First-principles data

Within rev-vdW-DF2, AlSbO3 in R-3 is found to have a calculated monolayer Eg,dir − Eg of 0.26 eV, an isolated-layer ionization energy IE (work function if metallic) of 5.48 eV, a vacuum level offset ΔE_vac between the two sides of an isolated layer of 0.00 eV, a calculated Eg(monolayer) − Eg(bulk) of 0.92 eV and an areal magnetization of an isolated monolayer of 0 μB per nm². Within r2SCAN+rVV10, BClO3Si in P-3 is found to have a calculated monolayer Eg,dir − Eg of 0.00 eV, an isolated-layer ionization energy IE (work function if metallic) of 8.32 eV, a vacuum level offset ΔE_vac between the two sides of an isolated layer of 0.54 eV, a calculated Eg(monolayer) − Eg(bulk) of 0.54 eV and an areal magnetization of an isolated monolayer of 0 μB per nm². Within r2SCAN+D4, ClLuO in R-3m is found to have a calculated monolayer Eg,dir − Eg of 0.45 eV, an isolated-layer ionization energy IE (work function if metallic) of 8.22 eV, a vacuum level offset ΔE_vac between the two sides of an isolated layer of 0.00 eV, a calculated Eg(monolayer) − Eg(bulk) of 0.11 eV and an areal magnetization of an isolated monolayer of 0 μB per nm². As2Te in P2/c was studied in r2SCAN+D4, where its calculated monolayer Eg,dir − Eg equals 0.18 eV, its isolated-layer ionization energy IE (work function if metallic) equals 5.11 eV, its vacuum level offset ΔE_vac between the two sides of an isolated layer equals 0.00 eV, its calculated Eg(monolayer) − Eg(bulk) equals 1.18 eV and its areal magnetization of an isolated monolayer equals 0 μB per nm². Within optB86b-vdW, HSi2O3Cl in Cm is found to have a calculated monolayer Eg,dir − Eg of 0.00 eV, an isolated-layer ionization energy IE (work function if metallic) of 7.83 eV, a vacuum level offset ΔE_vac between the two sides of an isolated layer of 0.84 eV, a calculated Eg(monolayer) − Eg(bulk) of 0.07 eV and an areal magnetization of an isolated monolayer of 0 μB per nm². Within r2SCAN+D4, Zr3Te4Cl4 in P3m1 is found to have a calculated monolayer Eg,dir − Eg of 0.00 eV, an isolated-layer ionization energy IE (work function if metallic) of 5.41 eV, a vacuum level offset ΔE_vac between the two sides of an isolated layer of 0.17 eV, a calculated Eg(monolayer) − Eg(bulk) of 0.08 eV and an areal magnetization of an isolated monolayer of 0 μB per nm². Within r2SCAN+rVV10, BrClZr in P6_3mc is found to have a calculated monolayer Eg,dir − Eg of 0.61 eV, an isolated-layer ionization energy IE (work function if metallic) of 4.03 eV, a vacuum level offset ΔE_vac between the two sides of an isolated layer of 0.36 eV, a calculated Eg(monolayer) − Eg(bulk) of 0.24 eV and an areal magnetization of an isolated monolayer of 0 μB per nm². Within r2SCAN+rVV10, O2Sn in P-3m1 is found to have a calculated monolayer Eg,dir − Eg of 0.60 eV, an isolated-layer ionization energy IE (work function if metallic) of 8.75 eV, a vacuum level offset ΔE_vac between the two sides of an isolated layer of 0.00 eV, a calculated Eg(monolayer) − Eg(bulk) of 0.94 eV and an areal magnetization of an isolated monolayer of 0 μB per nm². Within r2SCAN+rVV10, BeGeF4 in P21/m is found to have a calculated monolayer Eg,dir − Eg of 0.07 eV, an isolated-layer ionization energy IE (work function if metallic) of 7.49 eV, a vacuum level offset ΔE_vac between the two sides of an isolated layer of 0.00 eV, a calculated Eg(monolayer) − Eg(bulk) of 0.17 eV and an areal magnetization of an isolated monolayer of 0 μB per nm². Within DFT (r2SCAN), ITaTe in R3m is found to have a calculated monolayer Eg,dir − Eg of 0.22 eV, an isolated-layer ionization energy IE (work function if metallic) of 4.18 eV, a vacuum level offset ΔE_vac between the two sides of an isolated layer of 1.47 eV, a calculated Eg(monolayer) − Eg(bulk) of 0.24 eV and an areal magnetization of an isolated monolayer of 0 μB per nm². Bi2Po3 in R-3m was studied in rev-vdW-DF2, where its calculated monolayer Eg,dir − Eg equals 0.11 eV, its isolated-layer ionization energy IE (work function if metallic) equals 5.10 eV, its vacuum level offset ΔE_vac between the two sides of an isolated layer equals 0.00 eV, its calculated Eg(monolayer) − Eg(bulk) equals 0.48 eV and its areal magnetization of an isolated monolayer equals 0 μB per nm².